neutral Ti atom interacting with a neutral Ag atom in vacuum, lowest electronic state found, relative to the separate atoms by scalar-relativistic LDA (remark: not checked against measurements) → interaction energy (0.25 Å apart) 10575.2 eV, interaction energy (0.3 Å apart) 6926.3 eV, interaction energy (0.35 Å apart) 4648.7 eV, interaction energy (0.4 Å apart) 3250.1 eV, interaction energy (0.45 Å apart) 2341.0 eV, interaction energy (0.5 Å apart) 1731.1 eV
neutral Mg atom interacting with a neutral As atom in vacuum, lowest electronic state found, relative to the separate atoms by scalar-relativistic CCSD(T) (remark: not checked against measurements) → interaction energy (1.2 Å apart) 30.76 eV, interaction energy (1.3 Å apart) 21.80 eV, interaction energy (1.4 Å apart) 15.58 eV, interaction energy (1.5 Å apart) 11.16 eV, interaction energy (1.6 Å apart) 7.568 eV, interaction energy (1.8 Å apart) 3.103 eV
neutral As atom interacting with a neutral Pb atom in vacuum, lowest electronic state found, relative to the separate atoms by scalar-relativistic MP2 (remark: not checked against measurements; lacks spin-orbit coupling, which matters here) → interaction energy (1.1 Å apart) 143.3 eV, interaction energy (1.2 Å apart) 90.99 eV, interaction energy (1.3 Å apart) 58.20 eV, interaction energy (1.4 Å apart) 37.17 eV, interaction energy (1.5 Å apart) 23.39 eV, interaction energy (1.6 Å apart) 14.26 eV
neutral Cd atom interacting with a neutral Ta atom in vacuum, lowest electronic state found, relative to the separate atoms by scalar-relativistic LDA (remark: not checked against measurements) → interaction energy (0.4 Å apart) 7821.3 eV, interaction energy (0.45 Å apart) 5393.0 eV, interaction energy (0.5 Å apart) 3809.8 eV, interaction energy (0.6 Å apart) 2054.2 eV, interaction energy (0.7 Å apart) 1173.1 eV, interaction energy (0.8 Å apart) 684.9 eV
neutral W atom interacting with a neutral Re atom in vacuum, lowest electronic state found, relative to the separate atoms by scalar-relativistic ωB97M-V (remark: not checked against measurements) → interaction energy (1 Å apart) 269.7 eV
neutral O atom interacting with a neutral F atom in vacuum, lowest electronic state found, relative to the separate atoms by scalar-relativistic ωB97M-V (remark: not checked against measurements) → interaction energy (0.07 Å apart) 9411.5 eV, interaction energy (0.1 Å apart) 5604.6 eV, interaction energy (0.125 Å apart) 3927.9 eV, interaction energy (0.15 Å apart) 2880.7 eV, interaction energy (0.2 Å apart) 1716.0 eV, interaction energy (0.25 Å apart) 1127.2 eV
neutral K atom interacting with a neutral Br atom in vacuum, lowest electronic state found, relative to the separate atoms by scalar-relativistic Hartree-Fock (remark: not checked against measurements) → interaction energy (0.2 Å apart) 12094.9 eV, interaction energy (0.25 Å apart) 7386.2 eV, interaction energy (0.3 Å apart) 4811.1 eV, interaction energy (0.35 Å apart) 3321.1 eV, interaction energy (0.4 Å apart) 2398.8 eV, interaction energy (0.45 Å apart) 1734.7 eV
an isolated pair of neutral Si and Ga atoms, lowest electronic state found, relative to the separate atoms by scalar-relativistic LDA (remark: not checked against measurements) → interaction energy (0.5 Å apart) 847.4 eV, interaction energy (0.6 Å apart) 491.4 eV, interaction energy (0.7 Å apart) 280.0 eV, interaction energy (0.8 Å apart) 163.0 eV, interaction energy (0.9 Å apart) 99.12 eV, interaction energy (1 Å apart) 62.82 eV
neutral Zn atom interacting with a neutral Se atom in vacuum, lowest electronic state found, relative to the separate atoms by scalar-relativistic LDA (remark: not checked against measurements) → interaction energy (0.25 Å apart) 10351.2 eV, interaction energy (0.3 Å apart) 6818.5 eV, interaction energy (0.35 Å apart) 4493.9 eV, interaction energy (0.4 Å apart) 3087.0 eV, interaction energy (0.45 Å apart) 2210.9 eV, interaction energy (0.5 Å apart) 1612.2 eV
neutral Ar atom interacting with a neutral Ag atom in vacuum, lowest electronic state found, relative to the separate atoms by scalar-relativistic PBE0 (remark: not checked against measurements) → interaction energy (0.25 Å apart) 8913.4 eV, interaction energy (0.3 Å apart) 5947.7 eV, interaction energy (0.35 Å apart) 4074.3 eV, interaction energy (0.4 Å apart) 2843.9 eV, interaction energy (0.45 Å apart) 2051.7 eV, interaction energy (0.5 Å apart) 1519.2 eV
neutral Rh atom interacting with a neutral W atom in vacuum, lowest electronic state found, relative to the separate atoms by scalar-relativistic LDA (remark: not checked against measurements; lacks spin-orbit coupling, which matters here) → interaction energy (1.8 Å apart) -4.237 eV, interaction energy (2 Å apart) -5.964 eV
neutral Mg atom interacting with a neutral Cl atom in vacuum, lowest electronic state found, relative to the separate atoms by scalar-relativistic MP2 (remark: not checked against measurements) → interaction energy (0.4 Å apart) 996.9 eV, interaction energy (0.45 Å apart) 755.1 eV, interaction energy (0.5 Å apart) 558.1 eV, interaction energy (0.6 Å apart) 314.3 eV, interaction energy (0.7 Å apart) 188.9 eV, interaction energy (0.8 Å apart) 120.6 eV
neutral S atom interacting with a neutral Sn atom in vacuum, lowest electronic state found, relative to the separate atoms by scalar-relativistic r2SCAN (remark: not checked against measurements) → interaction energy (2 Å apart) -4.413 eV
neutral Be atom interacting with a neutral Br atom in vacuum, lowest electronic state found, relative to the separate atoms by scalar-relativistic LDA (remark: not checked against measurements) → interaction energy (1.4 Å apart) 1.263 eV, interaction energy (1.5 Å apart) -1.146 eV, interaction energy (1.6 Å apart) -2.634 eV
neutral Be atom interacting with a neutral Mg atom in vacuum, lowest electronic state found, relative to the separate atoms by scalar-relativistic CCSD(T) (remark: not checked against measurements) → interaction energy (2.2 Å apart) 0.821 eV
neutral Br atom interacting with a neutral Kr atom in vacuum, lowest electronic state found, relative to the separate atoms by scalar-relativistic LDA (remark: not checked against measurements) → interaction energy (1.3 Å apart) 51.41 eV, interaction energy (1.4 Å apart) 35.14 eV, interaction energy (1.5 Å apart) 24.41 eV, interaction energy (1.6 Å apart) 17.27 eV, interaction energy (1.8 Å apart) 8.235 eV, interaction energy (2 Å apart) 3.662 eV
neutral Ti atom interacting with a neutral Cd atom in vacuum, lowest electronic state found, relative to the separate atoms by scalar-relativistic MP2 (remark: not checked against measurements) → interaction energy (1.3 Å apart) 41.62 eV, interaction energy (1.4 Å apart) 28.74 eV, interaction energy (1.5 Å apart) 19.87 eV, interaction energy (1.6 Å apart) 13.84 eV, interaction energy (1.8 Å apart) 6.743 eV, interaction energy (2 Å apart) 3.238 eV
neutral As atom interacting with a neutral Bi atom in vacuum, lowest electronic state found, relative to the separate atoms by scalar-relativistic LDA (remark: not checked against measurements) → interaction energy (0.35 Å apart) 9402.3 eV, interaction energy (0.4 Å apart) 6499.1 eV, interaction energy (0.45 Å apart) 4590.7 eV, interaction energy (0.5 Å apart) 3273.5 eV, interaction energy (0.6 Å apart) 1754.7 eV, interaction energy (0.7 Å apart) 1015.8 eV
neutral Au atom interacting with a neutral Hg atom in vacuum, lowest electronic state found, relative to the separate atoms by scalar-relativistic ωB97M-V (remark: not checked against measurements) → interaction energy (1.6 Å apart) 29.71 eV, interaction energy (1.8 Å apart) 11.87 eV, interaction energy (2 Å apart) 4.188 eV, interaction energy (2.2 Å apart) 1.034 eV, interaction energy (2.4 Å apart) -0.135 eV, interaction energy (2.6 Å apart) -0.469 eV
neutral Sn atom interacting with a neutral La atom in vacuum, lowest electronic state found, relative to the separate atoms by scalar-relativistic Hartree-Fock (remark: not checked against measurements) → interaction energy (1.4 Å apart) 71.51 eV, interaction energy (1.5 Å apart) 50.63 eV, interaction energy (1.6 Å apart) 35.78 eV, interaction energy (1.8 Å apart) 17.41 eV, interaction energy (2 Å apart) 8.174 eV, interaction energy (2.2 Å apart) 3.588 eV
neutral F atom interacting with a neutral La atom in vacuum, lowest electronic state found, relative to the separate atoms by scalar-relativistic PBE0 (remark: not checked against measurements) → interaction energy (0.2 Å apart) 9010.0 eV, interaction energy (0.25 Å apart) 5533.6 eV, interaction energy (0.3 Å apart) 3659.6 eV, interaction energy (0.4 Å apart) 1798.0 eV, interaction energy (0.45 Å apart) 1292.4 eV, interaction energy (0.5 Å apart) 948.7 eV
neutral Rh atom interacting with a neutral Os atom in vacuum, lowest electronic state found, relative to the separate atoms by scalar-relativistic MP2 (remark: not checked against measurements; lacks spin-orbit coupling, which matters here) → interaction energy (1.1 Å apart) 143.4 eV, interaction energy (1.2 Å apart) 85.05 eV, interaction energy (1.3 Å apart) 49.19 eV, interaction energy (1.4 Å apart) 27.15 eV
neutral Na atom interacting with a neutral Sn atom in vacuum, lowest electronic state found, relative to the separate atoms by scalar-relativistic CCSD(T) (remark: not checked against measurements) → interaction energy (2 Å apart) 1.548 eV, interaction energy (2.2 Å apart) 0.087 eV, interaction energy (2.4 Å apart) -0.693 eV
neutral Li atom interacting with a neutral Al atom in vacuum, lowest electronic state found, relative to the separate atoms by scalar-relativistic PBE0 (remark: not checked against measurements) → interaction energy (2 Å apart) 0.092 eV, interaction energy (2.2 Å apart) -0.500 eV
an isolated pair of neutral Ar and Zn atoms, lowest electronic state found, relative to the separate atoms by scalar-relativistic r2SCAN (remark: not checked against measurements) → interaction energy (0.5 Å apart) 1045.9 eV, interaction energy (0.6 Å apart) 565.6 eV, interaction energy (0.7 Å apart) 317.7 eV, interaction energy (0.8 Å apart) 191.1 eV, interaction energy (0.9 Å apart) 122.0 eV, interaction energy (1 Å apart) 80.61 eV
neutral Sr atom interacting with a neutral Ta atom in vacuum, lowest electronic state found, relative to the separate atoms by scalar-relativistic CCSD(T) (remark: not checked against measurements) → interaction energy (0.6 Å apart) 1693.6 eV, interaction energy (0.7 Å apart) 958.7 eV, interaction energy (0.8 Å apart) 576.9 eV, interaction energy (0.9 Å apart) 358.3 eV, interaction energy (1 Å apart) 226.7 eV
an isolated pair of neutral In and Sb atoms, lowest electronic state found, relative to the separate atoms by scalar-relativistic PBE0 (remark: not checked against measurements) → interaction energy (2.4 Å apart) -0.999 eV, interaction energy (2.6 Å apart) -1.436 eV
an isolated pair of neutral Cs and La atoms, lowest electronic state found, relative to the separate atoms by scalar-relativistic LDA (remark: not checked against measurements) → interaction energy (1.4 Å apart) 86.34 eV, interaction energy (1.5 Å apart) 61.99 eV, interaction energy (1.6 Å apart) 43.48 eV, interaction energy (1.8 Å apart) 21.58 eV, interaction energy (2 Å apart) 10.31 eV, interaction energy (2.2 Å apart) 4.453 eV
neutral Mg atom interacting with a neutral Zn atom in vacuum, lowest electronic state found, relative to the separate atoms by scalar-relativistic ωB97M-V (remark: not checked against measurements) → interaction energy (0.5 Å apart) 717.7 eV, interaction energy (0.6 Å apart) 417.1 eV, interaction energy (0.7 Å apart) 255.6 eV, interaction energy (0.8 Å apart) 154.5 eV, interaction energy (0.9 Å apart) 94.11 eV, interaction energy (1 Å apart) 59.33 eV
neutral Ga atom interacting with a neutral Te atom in vacuum, lowest electronic state found, relative to the separate atoms by scalar-relativistic ωB97M-V (remark: not checked against measurements) → interaction energy (1.4 Å apart) 29.14 eV, interaction energy (1.5 Å apart) 18.33 eV, interaction energy (1.6 Å apart) 11.01 eV, interaction energy (1.8 Å apart) 2.703 eV, interaction energy (2 Å apart) -0.932 eV, interaction energy (2.2 Å apart) -2.300 eV
neutral N atom interacting with a neutral Sr atom in vacuum, lowest electronic state found, relative to the separate atoms by scalar-relativistic ωB97M-V (remark: not checked against measurements) → interaction energy (0.45 Å apart) 781.4 eV, interaction energy (0.5 Å apart) 581.4 eV, interaction energy (0.6 Å apart) 340.7 eV, interaction energy (0.7 Å apart) 204.7 eV, interaction energy (0.8 Å apart) 121.6 eV, interaction energy (0.9 Å apart) 71.73 eV
neutral Cu atom interacting with a neutral Br atom in vacuum, lowest electronic state found, relative to the separate atoms by scalar-relativistic ωB97M-V (remark: not checked against measurements) → interaction energy (2 Å apart) -3.186 eV